Bi1 Ti7 [I4/mmm, #139] was studied in r²SCAN+rVV10, where its bulk modulus equals 110 GPa. Within r²SCAN, Al2 Ni1 Rh1 [P4/mmm, #123] is found to have a bulk modulus of 194 GPa. Ni3 Ta1 [P2$_1$/m, #11] was studied in r²SCAN, where its bulk modulus equals 244 GPa. Bi1 La4 Te3 [I4/mmm, #139] was studied in r²SCAN, where its bulk modulus equals 56 GPa. Be2SnGeP4 [I-4] was studied in r²SCAN+rVV10, where its bulk modulus equals 86 GPa. Within LDA, Co1 Cu1 Sc2 Sn2 [Pmc2$_1$, #26] is found to have a bulk modulus of 116 GPa. Within r²SCAN, Nb3 Ta1 [Fm$\bar{3}$m, #225] is found to have a bulk modulus of 182 GPa. Ti10Ge3As3 [P-62m] was studied in LDA, where its bulk modulus equals 150 GPa. Within r²SCAN, As3 Pt7 Sr2 Ti1 [I$\bar{4}$m2, #119] is found to have a bulk modulus of 136 GPa. O2 Ti3 [R$\bar{3}$c, #167] was studied in r²SCAN, where its bulk modulus equals 216 GPa. Au1 Co14 [P4$_2$/mnm, #136] was studied in r²SCAN, where its bulk modulus equals 201 GPa. O1 Ti1 Zr3 [Pm$\bar{3}$m, #221] was studied in r²SCAN+rVV10, where its bulk modulus equals 141 GPa.